InZn3HgLiS6 [Pm], start: r²SCAN, carriers: electrons | G0W0@r²SCAN | electron mass by G0W0, in the lightest direction 0.19 mₑ | electron mass by G0W0, in the heaviest direction 0.22 mₑ | assured density-of-states mass of the electrons by G0W0 0.20 mₑ | complexity factor of the electrons by G0W0 1 | assured complexity factor of the electrons by G0W0 1
tetragonal beta-Bi2O3, start: r²SCAN, carriers: electrons | G0W0@r²SCAN | electron mass by G0W0, in the lightest direction 0.35 mₑ | electron mass by G0W0, in the heaviest direction 0.42 mₑ | assured density-of-states mass of the electrons by G0W0 0.36 mₑ | complexity factor of the electrons by G0W0 1 | assured complexity factor of the electrons by G0W0 1